bismuth sulfide [P21/c, No. 14] was studied in rVV10 (remark: doubtful: it relaxed to a cell whose proportions differ from the given one's by over 8%; without LO-TO splitting), where its highest optical phonon frequency at Γ equals 280 1/cm.

Al4Sn2TeS [I-4] was studied in r2SCAN meta-GGA (remark: without LO-TO splitting), where its highest optical phonon frequency at Γ equals 344 1/cm.